Simulation summary

gaseous Zr(OEt), name: ethoxozirconium
functional: binary-encounter-Bethe (BEB) theory on G0W0 levels//ωB97X-D3(BJ)
remark: not checked against measurements
electron-impact total ionization cross section (TICS) at 8 eV: 1.72 Å²
electron-impact total ionization cross section (TICS) at 10 eV: 3.29 Å²
electron-impact total ionization cross section (TICS) at 12 eV: 4.56 Å²
electron-impact total ionization cross section (TICS) at 15 eV: 6.37 Å²
electron-impact total ionization cross section (TICS) at 20 eV: 9.13 Å²
electron-impact total ionization cross section (TICS) at 30 eV: 12.4 Å²